Ga2AsSb(100) surface (Pmn21, #31), 10.4 Å film by HSE → calculated band gap 1.22 eV [measured: bulk GaAs0.5Sb0.5 (alloy, F-43m): band gap 0.81 eV]
Zn2Cd3Se2Te3 (Imm2, #44) by r²SCAN → conduction-band effective mass 0.10 m_0
Ti2Te(101) surface (I4/mmm, #139), 13.0 Å film by mBEEF → WF 2.72 eV
AlGaMn (Amm2, #38) by AM05 → total magnetic moment per atom 0.40 μ_B/atom